La2AsSe(001) surface (I41/amd, #141), film thickness 12.1 Å / r²SCAN / calculated band gap: 0.00 eV
La4BiP2Te (P2/m, #10) / HSE12s / density of states within about 0.4 eV of the Fermi level: 0.284 states/eV per atom
CdSnO3 (P21/m), (010) surface, 8.1 Å film / SG4 (remark: doubtful: it includes the strain energy of another functional's geometry) / surface energy: 1.11 J/m²
CsCuSe4 (P212121), neutral Cs vacancy, 48-atom cell / HSE (remark: doubtful) / calculated widest gap near the Fermi level: 1.105 eV
CaZrP2 (R3m) / HSE / calculated band gap: 0.00 eV
RhNi2Te6 (P-31m), (10-10) surface, 5.8 Å film / PET-OMat-S (machine-learned potential) / surface energy: 0.53 J/m²
CoGa2Al6 (Immm), (110) surface, 13.5 Å film / r²SCAN / mean distance to the nearest neighbour: 2.411 Å / distance between the film's outermost nuclei: 11.55 Å / shortest distance between two atoms: 2.306 Å
SrCa3Zn2(110) surface (P4mm, #99), film thickness 10.5 Å / HSE (remark: doubtful) / density of states within about 0.2 eV of the Fermi level: 0.798 states/eV per atom
RuAl5 (I4/mcm, #140) / LAK / density of states within about 0.4 eV of the Fermi level: 0.415 states/eV per atom
Cs2BeO2 (C2/m), (010) surface, 5.9 Å film / HSEsol / calculated smallest direct gap: 2.916 eV
Y4Co4InGa (C2) / GGA-PBEsol / density of states within about 0.4 eV of the Fermi level: 0.837 states/eV per atom / spin polarisation near the Fermi level: -5.84 % / shear modulus (Hill average): 38.96 GPa / Young's modulus (Hill average): 103.3 GPa / highest zone-centre vibration of the computed cell: 252.9 cm⁻¹ / largest spin moment on one atom: 0.331 μB
ScCuOS (R-3m), (11-20) surface, 7.2 Å film / r²SCAN / ionization potential: 5.05 eV
HfPt2S3Se3 (Cm, #8), atomically thin sheet, 2 layers thick / SCAN+rVV10 (remark: doubtful) / electron affinity: 4.99 eV
Al3Se4 (C2/m) / DFT-LDA / calculated band gap: 0.00 eV
Ti2Pt2In (P4/mbm), (100) surface, 3.7 Å film / HSE (remark: doubtful: it includes the strain energy of another functional's geometry) / surface energy: 1.85 J/m²
NbSnS3Se (P3m1, #156), Bi_Sn center (next to 6 S), 1 out of 6 / BEEF-vdW (remark: doubtful: it includes the strain energy of another functional's geometry) / substitution energy: 1.37 eV